Computed values

orthorhombic CaIrO3 [Cmcm, No. 63] / PBEsol / d_max from O to its first coordination shell: 2.034 angstrom
hexagonal Ba3ReH7 [P63/mmc, No. 194] / PET-OMAD-S+D3(BJ) (machine-learned potential) / atomic volume: 16.9 Å^3/atom
orthorhombic BeCd2HgTe4 [Pmm2, No. 25] / WC / CBM effective mass: 0.07 m0
double perovskite LiBa2ReO6 [Fm-3m] / MACE-MPA-0 (machine-learned potential) / K0: 79 GPa
tetragonal NbRu2Co [P4/mmm, No. 123] / PBEsol / elastic stiffness c13: 234.3 GPa / elastic stiffness c33: 389.2 GPa / elastic stiffness c44: 187.6 GPa / Drude plasma energy ħω_p averaged over directions: 6.696 eV / in-plane Drude plasma frequency: 6.731 eV / Drude plasma frequency for light polarized along c: 6.625 eV
hexagonal ScTe [P63/mmc, No. 194], [11-20] axis strained uniaxially by +1.5% / r2SCAN / N(E) within ~0.2 eV of EF: 0.571 states/eV per atom / E_strained − E_unstrained: 1.034 meV atom⁻¹ / applied uniaxial stress (σ > 0 for tension): 0.927 GPa
CoTe2, two-dimensional crystal, -1% in-plane biaxial strain / MS2 / N(E) within ~0.2 eV of EF: 0.409 states/eV per atom
PtNi3Si4 [Pm] / LDA / N(E) within ~0.2 eV of EF: 0.301 states/eV per atom